DFT results

[PBEsol + Boltzmann transport with a constant relaxation time] Li1 Pd2 Tl1 (space group I4/mmm), r²SCAN geometry (remark: the same calculation in r2SCAN missed its lab check on Hall coefficients for a constant mean free path; the mean Hall coefficient's sign depends on the scattering that is assumed; so anisotropic that a polycrystal's value can lie far from the mean): ordinary RH at 295 K (H ∥ a, low-field limit, negative if electron-like) = -0.840 ×10⁻¹⁰ m³/C, RH (ordinary, B → 0, B ∥ c, T = 295 K, negative if electron-like) = 0.940 ×10⁻¹⁰ m³/C, ordinary Hall coefficient R0 in the weak-field limit at 295 K, averaged over directions (negative for electron-like carriers) = -0.246 ×10⁻¹⁰ m³/C
[CCSD(T)//ωB97X-D3(BJ)] reaction PF2Br(g) + e⁻ → PFBr⁺(g) + F⁻(g) + e⁻ (remark: not checked against measurements): 0 K thermochemical limit for the reaction = 10.48 eV
[r²SCAN] TiAl3 (titanium trialuminide) (space group I4/mmm), titanium-site manganese (Mn_Ti), chemical-potential range limited by precipitation of the pure elements or by vacancies forming spontaneously, without other compounds as competing phases (remark: not checked against measurements): solution energy of Mn under Ti-rich conditions, relative to bulk Mn = 1.06 eV, solution energy of Mn under Al-rich conditions, relative to bulk Mn = -0.68 eV
[optB88-vdW on rev-vdW-DF2 geometries] bare W(110), ordered monolayer of the thiol C10H5F17S (R-SH → RS* + ½ H2, R = 1H,1H,2H,2H-perfluorodecyl), 3.54 molecules per nm², 1 per cell (remark: this kind of calculation missed its lab check; such changes were mostly too negative; noisy by about 0.05 eV): work function shift ΔΦ on coating = -0.01 eV